Computed values

Compound  System  Theory  Remark  Result
α-cristobalite SiO2(101) at 4.9 NH2/nm²  etch step (*O)3Si(OH) + H2O(g) → (*O)2Si(OH)2 + *OH (H2O breaking the Si-O back bond), 1.63 nm² slab model  RPBE//r²SCAN+rVV10  not checked against measurements; the surface is metastable, as it has a lower form  binding energy of the reactant to the surface (negative if bound) -0.25 eV; relative energy of the product (separated reactants = 0) 0.41 eV
CH3-functionalized silicon (111) with a single Si-CH3 bond at each outermost atom  etch step (*Si)3Si(CH3) + HCl(g) → (*Si)3SiCl + CH4(g) (HCl replacing CH3), 1.15 nm² slab model  HSE06-D3(BJ)//r²SCAN+rVV10 with a CCSD(T) cluster correction  not checked against measurements  binding energy of the reactant to the surface (negative if bound) -0.13 eV; E_rxn (non-interacting products minus non-interacting reactants) -1.26 eV; ΔE_rxn from isolated reactants to adsorbed products (before desorption) -1.36 eV; desorption energy E_des of the volatile product 0.10 eV
OH/H-terminated Ge(100)-(2×1) (one of each per dimer, all OH on one side of the row)  etch step (*Ge)2(*GeH)Ge(OH) + HF(g) → (*Ge)2GeF(OH) + *GeH2 (HF breaking the Ge-Ge dimer bond), at the Ge coordinated before reaction to one O (1.80 Å) and three Ge (2.44, 2.45, 2.51 Å), the 2.51 Å bond breaking, 1.28 nm² cell  rev-vdW-DF2//r²SCAN+rVV10  not checked against measurements  binding energy of the reactant to the surface (negative if bound) -0.79 eV; relative energy of the product (separated reactants = 0) -0.46 eV